Within vdW-DF-C09, Bi1 K1 Nb2 O6 [No. 121] is found to have a theoretical band gap of 0.0 eV.
Mg2 Pb2 S1 Se3 [No. 99] (external pressure of 4.5 GPa) was studied in GLLB-SC, where its mean electron mass equals 0.36 m_e.